Task: estimate the HSE06-D3(BJ)//r2SCAN+rVV10 result for the reaction Ru(PhEt)(Et-chd) → Ru(PhEt)* + Et-chd (Ru(PhEt)(Et-chd) = (1-ethyl-1,4-cyclohexadiene)(ethylbenzene)ruthenium) at a full inhibitor layer of bis(dimethylamino)dimethylsilane (bound by SiMe2(NMe2)2 + H* → SiC4H12N* + C2H7N; 2.1 per nm²), less one molecule per cell, on amorphous SiO2 with 4.1 OH per nm² (1.45 nm² cell) (remark: not checked against measurements; from a constrained structure, not a true saddle; one patch of a glass that a learned potential made; the constraint may raise the top; the products lie above the transition state; the reference layer relaxed to a lower form; the slab has a lower form).
Answer: apparent barrier (transition state vs. separated reactants) 2.14 eV and ΔETS = ETS(with inhibitor) − ETS(without inhibitor), best site on each surface 1.78 eV